ZnPdP4 [Pc, No. 7], ε = -3% along [001], all other strain components zero / PBEsol / hole mass (harmonic mean over directions): 0.541 m_e / energy relative to the unstrained cell: 9.016 meV/atom / uniaxial stress, positive in tension: -5.766 GPa
α-NaOH [Cmcm], +5.4% shear strain between [100] and [010] / HSE06@PBE / calculated smallest direct gap: 4.588 eV
FeTlCs2F6 [Fm-3m, No. 225] / PBE+U / energy of formation: -2.8 eV per atom
KLiTa2O6 [Cmmm] / PBE / mean electron mass: 0.41 electron masses